According to r2SCAN, N_C–Vac_C in 4H-SiC (on the hexagonal site of C and the quasi-cubic site of C, net spin 1 μB at charge 0 and 0 μB at charge -1) (remark: from an extrapolated curve; such barriers missed their lab check, and real ones can be far lower) has a classical capture barrier from the configuration-coordinate curves (hole capture at charge -1) of 1.61 eV.